DFT results

- RuPdAl<sub>2</sub> (space group Fm-3m): r²SCAN compression modulus 200 GPa
- RbScO<sub>2</sub> (space group R-3m): GGA-PBE compression modulus 95 GPa
- LaCuCdAs<sub>2</sub> (space group P3m1): r²SCAN+rVV10 compression modulus 64 GPa
- CeBa2F8 (space group I4/mmm, #139): r²SCAN compression modulus 47 GPa
- MnB<sub>4</sub>O<sub>6</sub>N (space group I-4m2): r²SCAN compression modulus 261 GPa
- Zr<sub>6</sub>RhPd<sub>2</sub> (space group I4/mcm): r²SCAN compression modulus 133 GPa
- LuCu2 (space group Imma): GGA-PBE compression modulus 91 GPa
- Os2Rh2Ir (space group R-3m): r²SCAN compression modulus 352 GPa
- NaB3O5 (space group C2/c): r²SCAN+rVV10 compression modulus 62 GPa
- EuNbO<sub>3</sub> (space group Pm-3m): r²SCAN compression modulus 193 GPa
- CaRu<sub>2</sub>As<sub>2</sub> (space group I4/mmm): r²SCAN+rVV10 compression modulus 111 GPa
- LaAg<sub>2</sub> (space group Imma): GGA-PBE compression modulus 57 GPa
- ScMgPd (space group P-62m): r²SCAN compression modulus 86 GPa
- MnSn(BO3)2 (space group R-3): r²SCAN+U compression modulus 153 GPa
- TiTaAlB<sub>6</sub> (space group P-6m2): GGA-PBE compression modulus 253 GPa
- Na<sub>5</sub>Au<sub>4</sub>O<sub>8</sub>F (space group C2/m): r²SCAN compression modulus 66 GPa
- NiBe<sub>7</sub>C<sub>2</sub> (space group I4/mmm): r²SCAN compression modulus 185 GPa
- CaMgSi (space group Pnma): r²SCAN compression modulus 53 GPa
- elpasolite K<sub>2</sub>NaInF<sub>6</sub>: r²SCAN compression modulus 47 GPa
- Ti<sub>3</sub>Pd<sub>3</sub>Si<sub>2</sub>P (space group P-62m): r²SCAN compression modulus 175 GPa
- GdPdGa<sub>2</sub> (space group Cmcm): r²SCAN compression modulus 104 GPa
- Cs2Ti2O5 (space group C2/m): r²SCAN compression modulus 59 GPa
- GdNi<sub>2</sub>Si (space group Cmcm): r²SCAN compression modulus 130 GPa
- LaNi<sub>2</sub>Ge (space group P6<sub>3</sub>/mmc): r²SCAN compression modulus 104 GPa